DFT results

Calculations on a Cl atom (in Cl3HOTa; bonded to Ta; Cl-Ta 2.38 Å; one of 2 alike) of the adsorbed product of the step O-TaCl4* + H2O → O-TaCl3(OH)* + HCl (earlier: TaCl5 binds at O-H and loses Cl as HCl) on silanol-terminated SiO₂ (α-cristobalite, (101) face) with 4.9 single ≡Si–OH sites per nm² (surface coverage 0.61 nm⁻²) with PBEsol ΔSCF on r²SCAN+rVV10 geometries (remark: not checked against measurements; the product may have lower forms) yield a core-level Cl 2p3/2 binding-energy shift relative to Cl bonded to Ta in gaseous TaCl₅, a mean over 5 such atoms of -1.20 eV.
With PBEsol ΔSCF on r²SCAN+rVV10 geometries, we obtain for a Cl atom (in BCl2; bonded to B; one of 2 alike) of reacted BCl3 (split into BCl2 (on O) and Cl (on Al)) on hydroxylated α-Al2O3(0001), with 5.1 terminal OH and 5.1 bridging OH per nm² (coverage 0.73 per nm²) (remark: not checked against measurements; other products may be lower) a Cl 2p3/2 binding energy shift relative to Cl bonded to B in gas-phase BCl₃ of -2.03 eV.
Calculations on a Cl atom (in ClMoO2; bonded to Mo) of the adsorbed product of the step N-H* + MoO2Cl2 → N-MoO2Cl* + HCl on aminated monoclinic HfO₂(001) slab with 3.8 NH₂ and 3.8 OH per nm², both in bridge sites (surface coverage 0.95 nm⁻²) with r²SCAN ΔSCF on r²SCAN+rVV10 geometries (remark: not checked against measurements; the surface is metastable, as it has a lower form; the product may have lower forms) yield a Cl 2p3/2 binding energy shift relative to Cl bonded to Mo in gas-phase MoO₂Cl₂ of -3.37 eV, a Cl 2p3/2 CLS in the initial-state approximation, relative to Cl bonded to Mo in isolated MoO₂Cl₂ molecules of -2.08 eV and a screening contribution to the Cl 2p3/2 binding energy shift with respect to Cl bound to Mo in gaseous MoO₂Cl₂ of -1.29 eV.
With r²SCAN ΔSCF on r²SCAN+rVV10 geometries, we obtain for a Cl atom (bonded to Al, and to Ti of the surface; one of 2 alike) of intact adsorbed AlMeCl2 on bare TiN(100) (coverage 0.86 per nm²) (remark: not checked against measurements) a core-level Cl 2p3/2 binding-energy shift (relative to Cl bonded to Al in gaseous AlMeCl2, after adding the adsorbate-free surface's work function) of -3.04 eV, an initial-state part of the Cl 2p3/2 shift (relative to Cl bonded to Al in gaseous AlMeCl2, after adding the adsorbate-free surface's work function) of -0.85 eV and a final-state (screening) part of the Cl 2p3/2 shift (relative to Cl bonded to Al in gaseous AlMeCl2, after adding the adsorbate-free surface's work function) of -2.19 eV.
With PBEsol ΔSCF on r²SCAN+rVV10 geometries, we obtain for a Cl atom (bonded to Hf) of intact adsorbed HfCl4 on surface-hydroxylated anatase TiO₂(001) (4.7 OH_t/nm²) (surface coverage 0.78 nm⁻²) (remark: not checked against measurements; the real surface's full reconstruction is left out) a Cl 2p3/2 binding energy shift relative to Cl bonded to Hf in gas-phase HfCl₄ of -2.01 eV.
Calculations on a Cl atom (bonded to Al; accepting 3 H bonds from N; one of 2 alike) of intact adsorbed AlCl3 on AlN(101̄0) with one NH₂ on each surface Al atom and one H on each surface N atom (surface coverage 1.08 nm⁻²) with PBEsol ΔSCF on r²SCAN+rVV10 geometries (remark: not checked against measurements) yield a Cl 2p3/2 binding energy shift relative to Cl bonded to Al in gas-phase AlCl₃ of -4.22 eV.
Calculations on a Cl atom (bonded to Ge, and to Si of the surface) of intact adsorbed GeCl4 on bare Pnma-NiSi(010) (shortest cell edge along b) (surface coverage 0.89 nm⁻²) with RPBE ΔSCF on r²SCAN+rVV10 geometries (remark: not checked against measurements; the thin slab distorts; the surface is metastable, as it has a lower form; partly dissociated, with a bond stretched by over 18%; at best metastable, as a reacted form is lower) yield a BE(Cl 2p3/2) + Φ(adsorbate-free surface) − BE(Cl 2p3/2, Cl bonded to Ge in GeCl₄ gas) of -2.78 eV.
With r²SCAN ΔSCF on r²SCAN+rVV10 geometries, we obtain for a Cl atom (bonded to Hf; one of 2 alike) of intact adsorbed HfCl4 on pristine In₀.₅Ga₀.₅As(110) (surface coverage 0.69 nm⁻²) (remark: not checked against measurements; the alloy is an ordered stand-in) a Cl 2p3/2 binding energy shift relative to Cl bonded to Hf in gas-phase HfCl₄ of -2.53 eV, a Cl 2p3/2 CLS in the initial-state approximation, relative to Cl bonded to Hf in isolated HfCl₄ molecules of -0.72 eV and a screening contribution to the Cl 2p3/2 binding energy shift with respect to Cl bound to Hf in gaseous HfCl₄ of -1.81 eV.
Calculations on a Cl atom (bonded to Ta, and to Ir of the surface; one of 4 alike) of intact adsorbed TaCl5 on bare Ir(111) (coverage 0.98 per nm²) with PBEsol ΔSCF on r²SCAN+rVV10 geometries (remark: not checked against measurements) yield a ΔEB(Cl 2p3/2) + Φ(adsorbate-free surface), relative to the average over 5 Cl bonded to Ta in gaseous TaCl₅ of -1.97 eV.
Calculations on a Cl atom (in BCl2; bonded to B) of the adsorbed product of the step BCl3 → BCl2* + Cl* on bare Ta(110) surface (surface coverage 0.81 nm⁻²) with r²SCAN ΔSCF on r²SCAN+rVV10 geometries (remark: not checked against measurements; the product may have lower forms) yield a BE(Cl 2p3/2) + Φ(adsorbate-free surface) − BE(Cl 2p3/2, Cl bonded to B in BCl₃ gas) of -2.92 eV, a Cl 2p3/2 BE shift, initial-state part (adsorbate-free surface WF added, reference: Cl bonded to B in gas-phase BCl₃) of -0.22 eV and a Cl 2p3/2 BE shift due to final-state effects, referenced to Cl bound to B in BCl₃ vapor (WF of the adsorbate-free surface added to the BE) of -2.70 eV.
Calculations on a Cl atom (in CH3AlCl; bonded to Al, and to Si of the surface) of reacted AlMe2Cl (split into CH3AlCl (on Si) and CH3 (on Si)) on unpassivated Si(111) surface in the 2×2 adatom–rest-atom structure (surface coverage 0.65 nm⁻²) with HSE06 ΔSCF on r²SCAN+rVV10 geometries (remark: not checked against measurements; the real surface's full reconstruction is left out; other products may be lower) yield a Cl 2p3/2 core-electron binding-energy shift relative to molecular dimethylaluminium chloride in the gas phase, Cl bound to Al of -0.70 eV.
Calculations on a Cl atom (in Cl4Ta; bonded to Ta; accepting an H bond from O; one of 2 alike) of reacted TaCl5 (split into Cl4Ta (on In and O) and Cl (on Ga)) on OH-terminated amorphous InGaZnO₄ (6.9 OH nm⁻²) (surface coverage 0.86 nm⁻²) with PBEsol ΔSCF on r²SCAN+rVV10 geometries (remark: not checked against measurements; one small patch, and a learned potential made the glass; the surface is metastable, as it has a lower form; other products may be lower) yield a core-level Cl 2p3/2 binding-energy shift relative to Cl bonded to Ta in gaseous TaCl₅, a mean over 5 such atoms of -2.48 eV.
Calculations on a Cl atom (bonded to Zr, and to 2 Co of the surface; one of 2 alike) of intact adsorbed ZrCl4 on bare Co(0001) surface (surface coverage 1.19 nm⁻²) with r²SCAN ΔSCF on r²SCAN+rVV10 geometries (remark: not checked against measurements) yield a BE(Cl 2p3/2) + Φ(adsorbate-free surface) − BE(Cl 2p3/2, Cl bonded to Zr in ZrCl₄ gas) of -2.03 eV, a Cl 2p3/2 BE shift, initial-state part (adsorbate-free surface WF added, reference: Cl bonded to Zr in gas-phase ZrCl₄) of 0.64 eV and a Cl 2p3/2 BE shift due to final-state effects, referenced to Cl bound to Zr in ZrCl₄ vapor (WF of the adsorbate-free surface added to the BE) of -2.67 eV.
Calculations on a Cl atom (bonded to Si) of intact adsorbed Si2Cl6 on structurally distorted (100)-oriented cubic TaN with a bare surface (surface coverage 0.65 nm⁻²) with PBEsol ΔSCF on r²SCAN+rVV10 geometries (remark: not checked against measurements; the thin slab distorts; the surface is metastable, as it has a lower form; partly dissociated, with a bond stretched by over 18%; the slab is probably too thin, so it may be 0.4 eV off; a charge-transfer final state, so the main line may lie higher) yield a BE(Cl 2p3/2) + Φ(adsorbate-free surface) − BE(Cl 2p3/2, Cl bonded to Si in Si₂Cl₆ gas) of -3.20 eV.
Calculations on a Cl atom (bonded to 3 Cu of the surface) of the adsorbed product of the step TaCl5 → TaCl4* + Cl* on bare Cu(111) (coverage 1.14 per nm²) with r²SCAN ΔSCF on r²SCAN+rVV10 geometries (remark: not checked against measurements; the product may have lower forms) yield a ΔEB(Cl 2p3/2) + Φ(adsorbate-free surface), relative to the average over 5 Cl bonded to Ta in gaseous TaCl₅ of -2.83 eV, an initial-state part of the Cl 2p3/2 shift (relative to Cl bonded to Ta in gaseous TaCl5, a mean over 5 such atoms, after adding the adsorbate-free surface's work function) of -0.22 eV and a final-state (screening) part of the Cl 2p3/2 shift (relative to Cl bonded to Ta in gaseous TaCl5, a mean over 5 such atoms, after adding the adsorbate-free surface's work function) of -2.61 eV.
With PBEsol ΔSCF on r²SCAN+rVV10 geometries, we obtain for a Cl atom (in ClMoO2; bonded to Mo, and to Ga of the surface) of reacted MoO2Cl2 (split into ClMoO2 (on Ga and O) and Cl (on Ga)) on β-Ga₂O₃ (010) surface without adsorbates (surface coverage 0.73 nm⁻²) (remark: not checked against measurements; the surface is metastable, as it has a lower form; other products may be lower) a Cl 2p3/2 binding energy shift relative to Cl bonded to Mo in gas-phase MoO₂Cl₂ of -1.57 eV.